Calculated properties

compound & symmetry & system & theory & remark & equilibrium activation energy Q for diffusion via P vacancies in the Mo-rich limit, measured from its lowest-energy site [eV] & equilibrium activation energy for diffusion by the P vacancy mechanism, relative to its most stable site (P-rich limit) [eV] \\
\hline
Mo1 P1 & P-6m2, No. 187 & Pd dissolved, element-rich limits at μi = μi(pure element) or where a vacancy formation energy reaches zero, other compounds neglected & optB86b-vdW on r2SCAN geometries & the same calculation in r2SCAN missed its lab check & 3.46 & 7.57 \\